Q: What does DD-PBE0 on HSE06 geometries give for the yttrium–phosphorus complex (Y_Hf–P_Si) in zircon-type HfO4Si (charge +1, spin 1/2, about Cs symmetry, nucleus: Hf with 8 O at 2.05 to 2.27 Å, 2.25 Å from the atom with the most spin) (remark: the isotropic part lacks core polarization)?
A: The isotropic hyperfine coupling constant of ¹⁷⁷Hf is -11.2 MHz and the axial part (A∥ − A_iso)/2 of the ¹⁷⁷Hf hyperfine tensor is -0.59 MHz.

Q: What does PBEsol on HSE06 geometries give for Tc substituting for Hf in monoclinic hafnium(IV) oxide [P2<sub>1</sub>/c] (charge -1, spin 1, about C1 symmetry, nucleus: Hf with 7 O at 2.04 to 2.25 Å, 3.39 Å from the atom with the most spin) (remark: hardly checked against measurements for such a metal; the isotropic part lacks core polarization)?
A: The isotropic hyperfine coupling constant of ¹⁷⁷Hf is 7.06 MHz and the axial part (A∥ − A_iso)/2 of the ¹⁷⁷Hf hyperfine tensor is 0.35 MHz.

Task: estimate the PBEsol on HSE06 geometries result for the yttrium–yttrium complex (Y_Zr–Y_Zr) in ordered Hf0.5Zr0.5O2 [Pc] (polar orthorhombic phase, Hf and Zr in alternate (001) planes, charge -1, spin 1/2, about C1 symmetry, nucleus: Hf with 7 O at 2.09 to 2.25 Å, 2.1 Å from the atom with the most spin) (remark: this charge is never the stable one; the isotropic part lacks core polarization).
Answer: isotropic hyperfine coupling constant of ¹⁷⁷Hf -14.5 MHz and axial part (A∥ − A_iso)/2 of the ¹⁷⁷Hf hyperfine tensor -0.42 MHz